DFT results

clean Ir(111) single-crystal surface, ordered monolayer of the carboxylic acid C12H24O3 (R-COOH → RCOO* + ½ H2, R = 11-hydroxyundecyl), areal density 4.49 nm⁻², 2-molecule supercell by BEEF-vdW on rev-vdW-DF2 geometries (remark: not checked against measurements) -> work function of the uncoated surface 5.72 eV
clean Al(111) single-crystal surface, ordered monolayer of the alkyne C20H38 (R-C≡CH → RCC* + ½ H2, R = octadecyl), areal density 3.63 nm⁻², 1-molecule supercell by rev-vdW-DF2 (remark: not checked against measurements) -> work function of the uncoated surface 4.28 eV